Calculated properties

Within DFT (r2SCAN), Cl on O's site in monoclinic ZrO2 (P21/c) (on the O site with 3 Zr neighbours at a mean 2.09 Å, net spin 0 μB at charge +3 and 1 μB at charge +2, in a metastable form at charge +2) (remark: it has rearranged away from the named sites; the same atoms are lower as another defect; one charge is never the lowest (negative U); one vibration describes it poorly; one charge would lose its carrier to a band; the host also self-traps holes; from an extrapolated curve; such barriers missed their lab check, and real ones can be far lower) is found to have a Marcus barrier height for hole trapping at the defect with charge +2 of 0.69 eV.

Within HISS, Hf_{Mg} in B1 MgO (total magnetic moment 0 μB for q = +2 and 1 μB for q = +1) (remark: the carrier changes its orbital on the way; such barriers missed their lab check, and real ones can be far lower) is found to have a non-radiative electron-capture barrier by Marcus theory, starting from charge state +2 of 0.01 eV.

The S_{O}-V_{Ga} complex in β-Ga2O3 (C2/m) (Ga site: 4-fold O coordination, mean distance 1.84 Å, O site: 3-fold Ga coordination, mean distance 1.91 Å, net moment 1 μB (q = -2) and 0 μB (q = -3)) was studied in HISS (remark: one charge is never the lowest (negative U); the host also self-traps holes; such barriers missed their lab check, and real ones can be far lower), where its Marcus barrier height for hole trapping at the defect with charge -3 equals 1.58 eV.

Within HISS, interstitial C next to interstitial O in 4H-SiC (P63mc) (net spin 0 μB at charge +2 and 1 μB at charge +1) (remark: such barriers missed their lab check, and real ones can be far lower) is found to have a non-radiative electron-capture barrier by Marcus theory, starting from charge state +2 of 1.83 eV, a classical hole-capture energy barrier from the crossing of the configuration-coordinate curves, initial charge +1 of 0.36 eV and a Marcus barrier height for hole trapping at the defect with charge +1 of 0.35 eV.

Be on Ga's site next to a vacancy of Ga in zinc-blende GaAs (F-43m) (net spin 2 μB at charge -2 and 1 μB at charge -3) was studied in hybrid DFT (HSE06) (remark: the pair isn't bound at some charges; such barriers missed their lab check, and real ones can be far lower), where its non-radiative electron-capture barrier by Marcus theory, starting from charge state -2 equals 0.37 eV and its Marcus barrier height for hole trapping at the defect with charge -3 equals 0.36 eV.

Ta on In's site in zinc-blende InP (F-43m) (net spin 0 μB at charge +2 and 1 μB at charge +1) was studied in HISS (remark: such barriers missed their lab check, and real ones can be far lower), where its non-radiative electron-capture barrier by Marcus theory, starting from charge state +2 equals 1.28 eV, its classical hole-capture energy barrier from the crossing of the configuration-coordinate curves, initial charge +1 equals 0.21 eV and its Marcus barrier height for hole trapping at the defect with charge +1 equals 0.20 eV.

Within DFT (r2SCAN), N_{O} in anatase O2Ti (total magnetic moment 1 μB for q = 0 and 0 μB for q = -1) (remark: one charge is never the lowest (negative U); the host also self-traps holes; such barriers missed their lab check, and real ones can be far lower) is found to have a Marcus barrier height for hole trapping at the defect with charge -1 of 0.00 eV.

Within HISS, Sn_{La} in A-type La2O3 (total magnetic moment 0 μB for q = -1 and 1 μB for q = -2, metastable configuration at q = -1) (remark: one charge is never the lowest (negative U); one vibration describes it poorly; the host also self-traps holes; from an extrapolated curve; such barriers missed their lab check, and real ones can be far lower) is found to have a Marcus barrier height for hole trapping at the defect with charge -2 of 2.07 eV.

Within DFT (r2SCAN), C on O's site next to Sn on Hf's site in monoclinic HfO2 (P21/c) (on the O site with 4 Hf neighbours at a mean 2.20 Å, net spin 1 μB at charge -1 and 0 μB at charge -2) (remark: one charge is never the lowest (negative U); the host also self-traps holes; such barriers missed their lab check, and real ones can be far lower) is found to have a Marcus barrier height for hole trapping at the defect with charge -2 of 0.52 eV.